First-principles data

Ga3SbS4 (space group I4/mmm), As substituting for Sb, 1 in 4; PET-MAD-S 1.6 (machine-learned potential); substitution energy: 0.0 eV
Hf2Si3C5 (space group P3m1, No. 156), zirconium at the hafnium position (site 1 of 2), 1 in 8; MACE-MPA-0 (machine-learned potential); substitution energy: 0.4 eV
VHfO4 (space group Pmn2_1, No. 31), bismuth at the vanadium position, 1 in 4; DFT (PBE); substitution energy: 3.4 eV
TiZrSr2O6 (space group I4/m, No. 87), niobium at the zirconium position, 1 in 4; PET-OMat-S (machine-learned potential); substitution energy: 2.2 eV
cubic spinel In2CdO4, titanium at the indium position, 1 in 8; DFT (PBE); substitution energy: -3.4 eV
In (space group Im-3m, No. 229), zinc on a lattice site, 1 in 32; DFT (PBE); substitution energy: 0.2 eV
InTlP2 (space group Cm, No. 8), cadmium at the indium position, under -2% of biaxial strain in the (11-20) plane ({110} on the underlying cubic axes), 1 in 9; DFT (PBE); substitution energy: 0.8 eV
Si2CGe (space group P3m1), B substituting for C, 1 in 9; r2SCAN meta-GGA (remark: doubtful: it includes the strain energy of another functional's geometry); substitution energy: -1.6 eV
WSiC2 (space group P6_3mc, No. 186), chromium at the tungsten position, 1 in 8; optB86b-vdW (remark: doubtful: it includes the strain energy of another functional's geometry); substitution energy: 0.0 eV
TiSnS4 (space group P-3m1), As substituting for S (next to 3 Ti), under -1.2% of biaxial strain in the (0001) plane, 1 in 16; DFT (PBE) (remark: doubtful: it includes the strain energy of another functional's geometry); substitution energy: 2.1 eV
Al2W3Ti3C4 (space group P-3m1, No. 164), tantalum at the titanium position (3-fold site), 1 in 12; DFT (PBE); substitution energy: 0.9 eV
ordered Sn0.5Si0.5C (space group P3m1, No. 156), phosphorus at the silicon position (site 1 of 3), 1 in 9; DFT (PBE) (remark: doubtful: it includes the strain energy of another functional's geometry); substitution energy: 2.0 eV